{"formula": "face-centered cubic platinum", "xc": "r2SCAN", "m_spin(Pt) [μ_B]": 0.00}